Calculated properties

Crystal; Space group; Case; Theory; E_surf with the bulk solid and H₂ molecules as reference states [J m-2]
diamond-cubic Ge; Fd-3m, cubic; (001) facet, film thickness: 8.6 Å, termination: H; PBE; 0.617